Simulation summary

Formula  System  Method  Remark  Result
bare (111)-oriented copper surface  ordered monolayer of the sulfonic acid C18H38O3S (R-SO3H → RSO3* + ½ H2, R = octadecyl), packing density 4.55 molecules/nm², 1 per supercell  rev-vdW-DF2  this kind of calculation missed its lab check; such changes were mostly too negative  change in work function on coating -1.46 eV
bare α-Al2O3(0001)  ordered monolayer of the phosphonic acid C10H6F17O3P (R-PO(OH)2 → RPO3H* + H*, R = 1H,1H,2H,2H-perfluorodecyl, H* on a surface anion), 3.41 molecules per nm², 2 per cell  rev-vdW-DF2  this kind of calculation missed its lab check; such changes were mostly too negative; protons moved, so the layer isn't quite the equation's product; includes a rearrangement of the surface  change in work function on coating (the step in the vacuum level, with no band bending) 1.47 eV
bare (110)-oriented molybdenum surface  ordered monolayer of the phosphonic acid C11H25O3P (R-PO(OH)2 → RPO3H* + ½ H2, R = undecyl), packing density 3.58 molecules/nm², 1 per supercell  r2SCAN+rVV10 on rev-vdW-DF2 geometries  this kind of calculation missed its lab check; such changes were mostly too negative  change in work function on coating -2.03 eV
bare m-HfO2(001) surface  ordered monolayer of the thiol C18H38S (R-SH → RS* + H*, R = octadecyl, H* on a surface anion), packing density 3.79 molecules/nm², 1 per supercell  optB88-vdW on rev-vdW-DF2 geometries  this kind of calculation missed its lab check; such changes were mostly too negative  change in work function on coating (the step in the vacuum level, with no band bending) -1.21 eV